First-principles data

r2SCAN run on alpha-NaFeO2-type potassium bismuth sulfide finished: electronic part of the relative permittivity at the r²SCAN level = 6.95
r2SCAN run on HHf2Ir6 (space group Fm-3m) finished: shear elastic modulus = 179 GPa, Young's modulus = 447 GPa
r2SCAN run on Na6PdSi2 (space group R-3m), (11-26) surface finished: work function = 2.30 eV
the RPA on formation and cohesion (on r²SCAN's orbitals) run on AlTaO4 (space group C2/m) finished: energy of formation from the elements within the RPA = -3.19 eV/atom, RPA atomization energy per atom = 6.70 eV/atom
r²SCAN+rVV10 run on hafnium triselenide (space group P2_1/m), (001) surface finished: specific surface energy = 0.17 J m⁻²
r2SCAN run on Ba2MgAsP (space group Cmc21) finished: theoretical density = 4.25 g cm⁻³, E_compound − E_competing phases = 8 meV/atom, cohesive energy (E_coh) = 3.64 eV/atom
r2SCAN run on Ba2NbO4 (space group I4/mmm) finished: maximum on-site magnetic moment = 0.30 μ_B, saturation magnetization = 0.00 T, absolute spin polarisation at the Fermi level = 0.00 %, energy of the lowest non-ferromagnetic order relative to the ferromagnetic state = -9 meV per magnetic atom
r²SCAN+rVV10 run on chalcopyrite MgSb2Sn finished: area fraction of {001} facets in the Wulff shape = 0.0 %